Calculated properties

| Compound | Symmetry | Case | Theory | Calculated band gap [eV] | experiment |
|---|---|---|---|---|---|
| hexagonal germanium ditelluride | P6₃mc, #186 | - | rev-vdW-DF2 | 0.00 | GeTe2 (phase not stated): optical gap 0.81 eV (film, annealed at 120 °C, partly crystallised, Tauc plot) |
| PdCu2Sn4 | C2/m | - | hybrid DFT (HSE06) | 0.00 | - |
| C5H6N2O4 | P-1 | at 6 GPa | DFT (LDA) | 2.96 | - |
| Ir7Al3 | C2/m | +1% biaxial strain in the (010) plane | DFT-PBEsol | 0.00 | - |
| trigonal Ca₂PbCl₆ | P3̄1m, #162 | (0001)-plane biaxial strain: +1.5%, cell clamped out of plane | HSE06+D3 | 5.08 | - |
| monoclinic C₂₈H₂₂O₂S₄ | P2₁/c, #14 | at 0.5 gigapascals | r2SCAN+D3(BJ) | 1.18 | - |
| monoclinic silicon(IV) oxide | C2/m, #12 | - | hybrid DFT (HSE06) | 8.00 | SiO2 (quartz, P3121): band gap 9.0 eV (approximate) |
| Ba2RuCdO6 | Fm-3m | - | hybrid DFT (HSE06) | 0.00 | - |
| orthorhombic Ga₂AlAsP₂ | C222₁, #20 | - | DFT (LDA) | 1.37 | - |
| triclinic C₄H₁₂Br₆O₄Ta₂ | P1̄, #2 | at 0.5 gigapascals | HSE12+SOC | 3.87 | - |
| orthorhombic PbSiCSn | Pmm2, #25 | - | hybrid DFT (HSE06) | 0.00 | - |
| monoclinic Y₄Au₄SiGe₃ | Cm, #8 | +2.4% (010) biaxial strain | hybrid DFT (HSE06) | 0.00 | - |